First-principles data

interstitial H atom in the vicinity of the a-Y2O3/a-SiO2 interface, 5.6 Å past interface 2 into the amorphous Y2O3, for q = +1 bound to 1 O + 1 Y, for q = -2 bound to 4 Y by TASK (remark: one site in one model; its depth differs with its charge; the same calculation in HSE06 missed its lab check) -> trap energy ET − EV for the +1/-1 transition, with respect to the a-Y2O3 valence band 2.14 eV